{"formula": "α-cristobalite SiO₂(101) with 4.9 single Si-OH groups per nm²", "case": "reaction O-SiMe3* + MoO2Cl2 → O-MoO2Cl* + SiMe3Cl (inhibitor's displacement; following O-H* + SiMe3(NMe2) → O-SiMe3* + HNMe2; the grafted Si is bonded to one O of the surface), surface supercell of 1.63 nm²", "xc": "transition-state theory on rev-vdW-DF2//r2SCAN+rVV10", "remark": "not checked against measurements", "log10 of the rate of crossing the barrier in s⁻¹ (from the gas at 1 Torr, per free site, 100 °C)": -21.4, "log10 of the rate of crossing the barrier in s⁻¹ (from the gas at 1 Torr, per free site, 200 °C)": -17.2, "log10 of the rate of crossing the barrier in s⁻¹ (from the gas at 1 Torr, per free site, 300 °C)": -14.4, "log10 of the rate of crossing the barrier in s⁻¹ (from the gas at 1 Torr, per free site, 400 °C)": -12.4, "log10 of the rate constant of crossing the barrier in s⁻¹ (from the adsorbed state, 100 °C)": -15.4, "log10 of the rate constant of crossing the barrier in s⁻¹ (from the adsorbed state, 200 °C)": -9.8}